compound, symmetry, case, functional, remark, result
L12 Ni₃Ge, -, r2SCAN structure, HSE06, -, Sharvin conductance per unit area through the (001) plane 0.206 ×10¹⁵ S/m²; Sharvin conductance per unit area through the (110) plane 0.217 ×10¹⁵ S/m²; Sharvin conductance per unit area through the (111) plane 0.215 ×10¹⁵ S/m²
"otherwise H-covered Si(001)-2×1, with its top three layers of Ge", -, "reaction Cl* + H* → HCl(g) (recombinative desorption; both atoms leave one Ge atom) with both atoms from the first of two neighbouring top atoms that aren't dimerised (GeH-Cl and GeH-H), 2.36 nm² cell", rev-vdW-DF2//r2SCAN+rVV10, r2SCAN+rVV10 missed its lab check on barriers, activation energy barrier (E_a) 1.57 eV; reverse barrier height with respect to the products in their adsorbed state 0.66 eV
gaseous RuEt, -, name: ethylruthenium, ωB97M-V//ωB97X-D3(BJ), "a species has a lower, rearranged form", proportion of Ru 4d character in the vertically ionised molecular orbital 98 %; rms radius of the orbital vacated by ionization without geometry relaxation 1.1 angstrom
SiI(CH₃)₃* dissociation to Si(CH₃)₃* + I* at the (110) surface of molybdenum, -, -, rev-vdW-DF2, not checked against measurements, "reaction energy relative to isolated adsorbed species, without coadsorbate interactions -1.82 eV"
Si(111) with top-site H termination (one H per top Si atom) and 2.6 F per nm² substituted for H, -, 1.15 nm² cell, r2SCAN+rVV10, from a provisional projection, "average back-bond ICOHP to Si before surface modification (bonds that stay intact, surface Si that receives 1 added F) -5.55 eV; final-state average ICOHP of the unbroken back bonds to Si of surface Si atoms having 1 added F neighbours -5.69 eV"
a-Al₂O₃ with 7.2 F/nm², -, "ligand transfer F* + TiCl4 → Cl* + TiFCl3, which hands Cl to a top Al atom (originally bonded to 2 O and 2 F), 1.11 nm² cell", rev-vdW-DF2//r2SCAN+rVV10, "not checked against measurements; one patch of a glass that a learned potential made; the surface is metastable, as it has a lower form", "ΔE_ads before reaction (negative if bound) -0.70 eV; reaction energy from the separated reactants to the separated products 0.04 eV; ΔE_rxn (separated reactants → adsorbed products, before desorption) -0.71 eV; reaction energy of the product desorption step 0.75 eV"
NiCl₂ (101̄4) surface, -, "reaction NiH2* → Ni vacancy + NiH2(g) at a top Ni atom (originally bonded to 5 Cl), 1.44 nm² cell", HSE06-D3(BJ)//r2SCAN+rVV10, not checked against measurements; another spin state is close in energy; includes a rearrangement of the surface, energy change on desorption of the etch product 2.87 eV
bare RuAl(110), -, "B atom (in B2H4; bonded to 2 H and B, and to 2 Ru of the surface) of reacted B2H6 (split into B2H4 (on Ru) and 2 × H (on Ru)), coverage 1.00 per nm²", PBEsol ΔSCF on r2SCAN+rVV10 geometries, "its lab check passed, but had no case like this; other products may be lower", B 1s core-level binding energy relative to E_F (calibrated against one experimental peak) 189.63 eV
PdAl, "P2₁3, cubic", "jump of one host Al atom into a neighboring Al vacancy, 3.01 Å jump with fractional vector -0.19, 0.31, 0.5", RPBE + a wind-force scattering model, the same calculation in r2SCAN missed its lab check; its sign is often wrong in transition metals, "electron-wind parameter K = ρZ_wind for I ∥ jump vector, counted negative when the wind drives the atom along the electron flow -85 micro-ohm cm"
SiF₃ adsorbate on Si-terminated RhSi(011) with the MnP structure (lattice axes b < a < c), -, -, RPBE//rev-vdW-DF2, the same calculation in rev-vdW-DF2 missed its lab check, "formation energy E_f with respect to gaseous HF, SiH₄ and H₂ -3.81 eV"
monoclinic (P21/c) ZrO₂ with Al on 6.25% and Y on 6.25% of cation sites and compensating vacancies on 3.12% of O sites, -, "stress-free, one quasi-random Zr28Al2Y2O62 cell", r2SCAN+rVV10, -, mean atomic charge of Al from Bader analysis 2.59 e; mean atomic charge of Zr from Bader analysis 2.67 e; mean atomic charge of Y from Bader analysis 2.24 e; mean atomic charge of O from Bader analysis -1.36 e
Zn on Hf's site near the interface of amorphous HfO2 on amorphous InGaZn4O7, -, "1.0 Å into the amorphous HfO2 from interface 1, at a site bonded to 5 O", HISS, one site in one model; the same calculation in HSE06 missed its lab check, U_eff (q = +1) -0.38 eV; U_eff (q = 0) 0.88 eV; U_eff (q = -1) -0.59 eV
gaseous ZnCl2, -, 10 Pa in 100 Pa of N2, unimolecular rate theory on ωB97M-V//PBE0-D3(BJ), this method missed its lab check on main-group rates, common logarithm of the upper bound to the total one-step unimolecular thermal decomposition rate in s⁻¹ at 100 °C -48.2; common logarithm of the upper bound to the total one-step unimolecular thermal decomposition rate in s⁻¹ at 200 °C -35.8; common logarithm of the upper bound to the total one-step unimolecular thermal decomposition rate in s⁻¹ at 300 °C -27.7; common logarithm of the upper bound to the total one-step unimolecular thermal decomposition rate in s⁻¹ at 400 °C -22.0
(101)-oriented alpha-cristobalite SiO₂ with a silanol number of 4.9 OH/nm2 (all single silanols), -, "reaction O-AlEt2* + H → O-AlEt(CH2CH2)* + H2 (hydrogen abstraction by a radical; following O-H* + AlEt3 → O-AlEt2* + C2H6; the grafted Al is bonded to one O and one OH of the surface), 1.63 nm² cell", HSE06-D3(BJ)//r2SCAN+rVV10, -, slab LUMO energy relative to vacuum after the reaction step (any gaseous product removed) -1.49 eV
"freestanding Hf₀.₅Zr₀.₅O₂ membrane with (010) faces and 6 cation layers, derived from the monoclinic P21/c polymorph", -, "Hf and Zr in alternate planes, with 2 NH3 taken up on each face per 27 Å² cell", r2SCAN+rVV10, not checked against measurements; sensitive to the arrangement of H; the k-mesh can miss a band edge, ionisation energy on the higher-vacuum-level side 4.60 eV; ionization energy of the surface with the lower vacuum level 4.52 eV; electron affinity of the surface with the higher vacuum level 0.68 eV; E_vac − E_CBM on the side where the vacuum level is lower 0.60 eV; calculated band-gap energy (counting any surface states) 3.9 eV
amorphous In-Ga-Zn oxide (In:Ga:Zn = 1:3:6), -, "O atom (neighbours Zn at 1.82 Å (which has 4 O), Zn at 1.89 Å (4 O), Zn at 1.91 Å (4 O); 2.63 Å from the defect) at an O vacancy (charge +2; the missing O was bonded to 1 Ga and 2 Zn; nearest metals Zn at 1.9 Å, Ga at 2.4 Å, Zn at 2.5 Å, Ga at 2.8 Å and Zn at 3.6 Å), 1 eV broadening, energy scale calibrated to ZnO's measured peak", r2SCAN with a full core hole, not checked against measurements; a learned potential made the glass, O K-edge absorption cross section at the 1st of 4 peaks 0.73 Mb; σ_abs at O K-edge peak 2 of 4 0.79 Mb; oxygen K-edge X-ray absorption cross section at peak 3 of 4 0.52 Mb; peak absorption cross section σ_peak at the oxygen K edge (4th peak out of 4) 0.71 Mb
pair of neutral Sn and Cs atoms in vacuum, -, "lowest electronic state found, head-on collision, by centre-of-mass energy", scalar-relativistic r2SCAN, not checked against measurements, distance of closest approach at 1 eV 2.472 angstrom; distance of closest approach at 3 eV 2.259 angstrom; distance of closest approach at 10 eV 1.950 angstrom; distance of closest approach at 30 eV 1.640 angstrom; distance of closest approach at 100 eV 1.294 angstrom; distance of closest approach at 300 eV 1.014 angstrom
the second intermediate in the aqueous cleavage of the Si-N bond of Si(NH2)2F-N(SiH3)2 (a cluster model of silicon nitride) by water, -, "3 further explicit waters, in pure water, associative path; at this point: adduct", ωB97M-V/SMD//B3LYP-D4, -, Si(central)–N(leaving) Wiberg index 0.68; IAO net charge q(Si) of the central atom 1.80 e; IAO atomic charge on the departing N atom -1.34 e; Wiberg index of the Si–O bond just formed 0.70
Ru atom dissolved interstitially in amorphous LaAlO₃, -, "charge -1, Fermi level at mid-gap, mean over cells' lowest sites", r2SCAN+rVV10 on r2SCAN geometries, not checked against measurements; a learned potential made the glass, formation energy with μ_Ru = E(bulk Ru) 4.56 eV; solution energy relative to a free Ru atom -2.11 eV
polar orthorhombic (Pca21) ZrO2 with Ti on 6.25% of the cation sites, -, "clamped to the polar phase's (111) plane at -1% biaxial strain, in its own lowest orientation, one quasi-random Zr30Ti2O64 cell", r2SCAN, not checked against measurements, "pseudocubic lattice parameter, shortest axis 5.031 angstrom; intermediate pseudo-cubic cell parameter 5.064 angstrom; length of the longest pseudocubic cell edge 5.259 angstrom"
amorphous InGaZnO4 (cooled at 270 K/ps), -, "H atom (of a hydroxyl; nearest O at 0.987 and 1.83 Å; its O has Zn at 1.97 Å (which has 4 O), In at 2.29 Å (6 O), In at 2.50 Å (6 O)) at interstitial H (charge -1; as a hydroxyl; nearest metals Zn at 2.2 Å, Zn at 2.3 Å, In at 2.5 Å, In at 2.6 Å and In at 2.7 Å)", r2SCAN, "such values missed their lab check, which had only other elements; a learned potential made the glass; metals trap two of the electrons, and in HSE06 such forms are almost never as stable as charge +1; includes a lasting rearrangement of the glass", ²H C_Q 0.224 MHz; quadrupolar asymmetry 0.04
gas-phase reaction RhCl(CO)₂ + HCOOH → Rh(HCOO)(CO)₂ + HCl, -, -, transition-state theory with Eckart tunneling on CCSD(T)//ωB97X-D3(BJ), "the same calculation in ωB97M-V missed its lab check on rates; overstated, as the saddle lies below the reactants; its basis overbinds saddles with such heavy atoms, so the barrier is probably too low", log₁₀ of the rate coefficient in cm³ molecule⁻¹ s⁻¹ at 100 °C in the high-pressure limit -10.7; log₁₀ of the rate coefficient in cm³ molecule⁻¹ s⁻¹ at 200 °C in the high-pressure limit -11.7; log₁₀ of the rate coefficient in cm³ molecule⁻¹ s⁻¹ at 300 °C in the high-pressure limit -12.2; log₁₀ of the rate coefficient in cm³ molecule⁻¹ s⁻¹ at 400 °C in the high-pressure limit -12.6
"Ge(100)-(2×1), with one H on each dimer atom", -, "reaction Ge-H* + AlMe3 → Ge-AlMe2* + CH4 (ligand exchange on a hydrogen-ended surface), 1.28 nm² cell", transition-state theory on ωB97M-V//r2SCAN+rVV10 with a CCSD(T) cluster correction, not checked against measurements, "log10 of the reaction rate per free site in s⁻¹ from the gas at 1 Torr and 100 °C -6.6; log10 of the reaction rate per free site in s⁻¹ from the gas at 1 Torr and 200 °C -5.1; log10 of the reaction rate per free site in s⁻¹ from the gas at 1 Torr and 300 °C -4.1; log10 of the reaction rate per free site in s⁻¹ from the gas at 1 Torr and 400 °C -3.4; log10[k(100 °C)/s⁻¹], starting from the adsorbed state -1.6; log10[k(200 °C)/s⁻¹], starting from the adsorbed state 1.5"
gas-phase reaction WOF₄ + HI → WOF₃I + HF, -, -, ωB97X-D3(BJ), -, "reaction entropy ΔS_r (298 K, 1 bar) 8.9 J/(mol K); zero-point energy correction to the reaction enthalpy 5.6 kJ/mol"